First-principles data

Calculations on CH3CHO on Rh(111) with rev-vdW-DF2 (remark: some starts fell apart, so it may be short-lived) yield a shortest C–Rh bond length between adsorbate and surface of 2.09 Å, a shortest O–Rh bond length between adsorbate and surface of 2.13 Å, a largest C-H bond length inside the adsorbate of 1.11 Å, a carbon–carbon bond length in the adsorbate of 1.51 Å and a C–O bond distance in the adsorbate of 1.39 Å.